Simulation summary

r2SCAN+rVV10 run on NH₂ at the β-Si₃N₄(0001) surface with Cl and NH densities of 6.0 and 6.0 per nm², associative (non-dissociative) adsorption at 0.67 nm⁻² (remark: at best metastable, as a reacted form is lower in r2SCAN+rVV10) finished: shortest nonbonded distance from adsorbate N to surface Cl = 2.78 Å, largest change in N-H bond length on adsorption = 0.000 Å